DFT results

compound  space group  system  method  mean atomic volume [A^3/atom]
orthorhombic cesium gallium selenide (CsGaSe2)  Immm, orthorhombic  under 8 GPa pressure  DFT-PBEsol  25